Calculated properties

orthorhombic Mg2GaSbN4 in Pmn21, No. 31 by G0W0 with spin-orbit coupling -> calculated band gap 3.0 eV